Simulation summary

We ran hybrid DFT (HSE06) on AlGa4P3NSb in Cm (remark: doubtful: the cell and its end members may not have kept one structure) and found that its Ga4AlP4Sb–Ga4AlN4Sb mixing energy (Imm2 endmembers as reference) is 53.99 meV per atom.
We ran DFT (PBEsol) on Ga4AlPN3Sb in Cm (remark: doubtful: the cell and its end members may not have kept one structure) and found that its Ga4AlP4Sb–Ga4AlN4Sb mixing energy (Imm2 endmembers as reference) is 89.03 meV per atom.
When AlGa4P2N2Sb in Imm2 is calculated with DFT (LDA) (remark: doubtful: it includes the strain energy of another functional's geometry), the Ga4AlP4Sb–Ga4AlN4Sb mixing energy (Imm2 endmembers as reference) is 61.49 meV per atom.